Compound, Symmetry, System, Method, Remark, Result
CaHSBr, No. 186, "Cl dopant on a Br site, substitution level 1/18", r2SCAN+D4, -, energy of substitution -0.34 eV
RaZnPF, No. 129, "(101) facet, t_film = 7.6 Å", SOGGA, -, IP 4.03 eV
SrCaMnSe3, Cmcm, "neutral Se vacancy (6-fold site), 36-atom cell", PBE0, not the ground state, calculated widest band gap in the vicinity of the Fermi level 2.345 eV; calculated HOMO-LUMO gap 2.345 eV; net spin magnetic moment per cell 30 μ_B; highest spin moment of any atom 4.510 μ_B
Co2Pt, No. 141, "(001) facet, t_film = 16.4 Å", DFT-PBEsol, doubtful, spin polarization near EF -70.30 %
calcium thiosilicate (Ca2SiS4), No. 70, "(001) facet, t_film = 11.2 Å", PBEsol+D3(BJ)-ATM, -, IP 6.06 eV
Rb2In2SeS3, Pm, -, DFT (r2SCAN), -, "energy of mixing ΔE_mix (reference states: RbInS2 and RbInSe2, both in space group R-3m) 7.030 meV atom⁻¹"
Ti2Co3Ir3, No. 166, -, MACE-MPA-0 (machine-learned potential), -, C44 100.2 GPa; ν_VRH 0.286; polycrystalline longitudinal elastic wave velocity vl 5.436 km s⁻¹; S-wave velocity of the polycrystalline material 2.976 km s⁻¹; elastic Debye temperature θD 416.5 K
TiTaO4, No. 13, -, r2SCAN+rVV10, -, enthalpy of formation -3.19 eV per atom
HfZrSn, P4/nmm, -, DFT (r2SCAN), -, V/N 22.7 Å³ per atom
Fe11Si5, No. 221, "Li dopant on a Fe site (next to 8 Fe), substitution level 1/22", DFT-PBEsol, -, DOS within ~0.4 eV of EF 0.745 states/eV per atom; spin polarization near EF 33.06 %; net spin magnetic moment per cell 17.18 μ_B; highest spin moment of any atom 2.463 μ_B
ordered Cd0.25Zn0.75Te, No. 160, "(11-20) facet, t_film = 6.5 Å", PBEsol+D3, -, CBM depth below vacuum 3.46 eV
BaInO3, No. 221, "neutral vacant Ba site, 35-atom simulation cell", DFT (r2SCAN), -, average outward displacement of the defect's nearest neighbors 0.183 angstrom; maximum host-atom displacement 0.204 angstrom
LaPtSbO6, No. 149, "(11-20) facet, t_film = 10.5 Å", hybrid DFT (HSE06), -, surface energy γ 1.53 J/m²
SrSiAs2, No. 122, "(110) facet, t_film = 7.5 Å", N12-SX, -, CBM depth below vacuum 2.37 eV
BaSr2Hf3O9, No. 123, "neutral Sr self-interstitial, pure-element reservoirs, 30-atom supercell", PET-OMat-S (machine-learned potential), -, energy of formation 6.93 eV
ZrWN2, No. 187, "O dopant on a N site (next to 2 W and 3 Zr), substitution level 1/16", SG4, -, DOS within ~0.4 eV of EF 0.398 states/eV per atom